Simulation summary

r2SCAN+rVV10 gives TiSe3 [No. 11] an elastic constant (C46) of 0.8 GPa. r²SCAN predicts that Sr2InSnO6 [No. 14] has a plasma frequency of 1.19 eV, a rms Fermi velocity of 1.05 ×10⁵ m/s, a resistivity times mean free path of 41.0 ×10⁻¹⁶ Ω m², a lowest plasma frequency of 1.11 eV, a highest plasma frequency of 1.31 eV and a resistivity times mean free path along best axis of 36.0 ×10⁻¹⁶ Ω m². r²SCAN predicts that CaLa3Ir2 [No. 72] has a unscreened plasma energy of free electrons of 2.48 eV, a least unscreened plasma energy over polarisations of 2.11 eV, a lowest plasmon of 11.40 eV, a plasmonic quality −ε1/ε2 at 633 nm of 0.08, a sunlight absorbed by an opaque piece of 49 % and a daylight through a 10 nm film of 43 %. r²SCAN gives RaBe2As2 [No. 139] a volume of 20.7 Å³ per atom. r2SCAN+rVV10 predicts that La2MnSnSe5 [Cmc21] has an energy above hull of 39 meV/atom, a cohesive energy of 4.79 eV/atom, a density of 6.02 g/cm³ and a formation energy with spin-orbit coupling of -1.580 eV/atom. r2SCAN+rVV10 predicts that C25H28O4 [No. 1] has a gap slope with pressure of -57.5 meV/GPa, a theoretical gap slope with log volume of 0.75 eV, a theoretical least direct gap slope with log volume of 0.54 eV and a hydrostatic bulk modulus of 13.1 GPa. r²SCAN predicts that In3Sn [C2/m] has a reflectance (450 nm) of 88 %, a reflectance (550 nm) of 88 %, a reflectance (633 nm) of 88 % and a reflectance (650 nm) of 87 %. r2SCAN+rVV10 predicts that Te3Se [No. 65] has a colour CIELAB (L*) of 98, a colour CIELAB (a*) of 0.00, a colour CIELAB (b*) of 0.00 and a colour CIELAB (C*) of 0.00. r²SCAN predicts that In14SnBi [No. 123] has an electrons per atom (filled shells, Sn 5p) of 2.3, a band centre from the Fermi level (filled shells, Sn 5p) of -3.01 eV, an electrons per atom (filled shells, Bi 6s) of 1.8, a band centre from the Fermi level (filled shells, Bi 6s) of -10.64 eV, an electrons per atom (filled shells, Bi 6p) of 3.0 and a band centre from the Fermi level (filled shells, Bi 6p) of -2.94 eV. r²SCAN gives HfTi6Sn6 [No. 191] a net moment of 0.00 μB per atom. r2SCAN+rVV10 shifted to the HSE06 gap gives CsGaSnS4 [No. 11] an onset of direct absorption at 1 per μm of 3.13 eV, a theoretical onset above band gap of 0.21 eV, an onset of direct absorption at 10 per μm of 4.32 eV, a direct absorption at 589 nm of 0.00 per μm and an efficiency of an ideal solar cell 0.5 μm thick by direct absorption of 3.6 %. r2SCAN+rVV10 shifted to the HSE06 gap gives CuGaI3Br [No. 1] a refractive index at long wavelengths of 2.13, an electronic permittivity of 4.54, a refractive index at 589 nm of 2.24, a birefringence at long wavelengths of 0.066, a birefringence at 589 nm of 0.092 and a Abbe number of 12. r²SCAN predicts that Sc3MgO [Cm] has a log moment slope with log volume of -0.49 and a hydrostatic bulk modulus of 73.5 GPa. r²SCAN predicts that V3Mo2Pd [No. 123] has an energy of formation of -0.12 eV per atom. r2SCAN+rVV10 gives Zn2InGaCl6 [C2/c] a theoretical least direct gap of 3.72 eV. r²SCAN gives Sr6AlSi2 [C2/m] an energy of formation of -0.30 eV per atom.